First-principles data

When 1T'-molybdenum ditelluride is calculated with PBEsol+DMFT, the largest long-lived d-shell local moment in the paramagnetic state is 0.083 μB, the largest unscreened (instantaneous) d-shell local moment is 1.753 μB and the quasiparticle mass enhancement 1/Z is 1.064.